DFT results

Compound & Space group & System & Theory & Remark & Result \\
\hline
(2×1)-reconstructed Si(100) surface with each dimer capped by one NH₂ and one H and all NH₂ on the same side of the row & - & band of the antisymmetric N-H stretch of NH2 bonded to Si (2 modes per cell) at the reacting site after the step N-H* + HfCl4 → N-HfCl3* + HCl, slab model with a cell area of 1.2 nm² & GGA-PBEsol & the product may have lower forms & harmonic wavenumber (intensity-weighted mean) 3504 cm-1 \\
β-Si₃N₄(0001) with NH₂ and NH coverages of 6.0 and 6.0 nm⁻² & - & band of the twist of SiH2 bonded to I and N (mixed with the bend of NH bonded to two Si; skeletal bend at SiH2 bonded to I and N; one mode per cell) at the reacting site after the step N-H* + SiH2I2 → N-SiH2I* + HI, slab model with a cell area of 1.5 nm² & r2SCAN+rVV10 & such values missed their lab check in r2SCAN+rVV10; the product may have lower forms & harmonic wavenumber 811 cm-1 \\
alpha-quartz SiO₂ & #154 & F_O-Fᵢ associate, charge 0, C1 symmetry, local vibrational mode: the 2nd highest of 2, in a phonon gap & r²SCAN & its lab check passed, but had no case like this; may lie within the host's longitudinal optical band & harmonic wavenumber 899 cm-1; harmonic wavenumber (³⁰Si in place of ²⁸Si at a Si 1.59 Å from the defect's F) 888 cm-1 \\
hydroxylated monoclinic HfO₂(1̄11) with terminal and bridging OH densities of 2.3 and 2.3 nm⁻² respectively & - & band of the bend of OH bonded to two Hf (the higher in wavenumber of 2 such; one mode per cell) at the reacting site before the step O-H* + SiMe2(NMe2)2 → O-SiMe2(NMe2)* + HNMe2, slab model with a cell area of 1.3 nm² & rev-vdW-DF2 & such values missed their lab check in r2SCAN+rVV10 & harmonic wavenumber 1080 cm-1 \\
α-Al₂O₃ & - & C_Al-Zn_Al associate, charge 0, C1 symmetry, local vibrational mode: the 3rd highest of 3, mostly of atoms other than the defect's C & RPBE at r2SCAN's lattice & its lab check passed, but had no case like this & harmonic wavenumber 1031 cm-1 \\
amorphous Si2N2O with 1.7 NH2, 3.4 OH and 3.4 NH per nm² & - & band of the antisymmetric Si-N stretch of NH bonded to two Si (mixed with the Si-O stretch of OH bonded to Si; 2 modes per cell), 1.2 nm² cell & GGA-PBEsol & such values missed their lab check in r2SCAN+rVV10; one small patch, and a learned potential made the glass & harmonic wavenumber (intensity-weighted mean) 896 cm-1 \\
H-terminated Ge(100)-(2×1) (one H per dimer atom) & - & band of the Ge-H stretch of GeH bonded to three Ge (2 modes per cell) at the reacting site after the step Ge-H* + MoO2Cl2 → Ge-MoO2Cl* + HCl, slab model with a cell area of 1.3 nm² & r2SCAN+rVV10 & the product may have lower forms & harmonic wavenumber (intensity-weighted mean) 2087 cm-1; anharmonic wavenumber (Morse estimate) 2007 cm-1; harmonic wavenumber with D in place of H 1486 cm-1 \\
4H-SiC & - & Va_C-Hᵢ associate, 4H polytype, charge -1, C1 symmetry, local vibrational mode: the highest of 2, an asymmetric Si-H-Si stretch & HSE06 at r2SCAN's lattice & rough, as the stretch pulls hard on its neighbours & harmonic wavenumber (96-site cell) 1451 cm-1 \\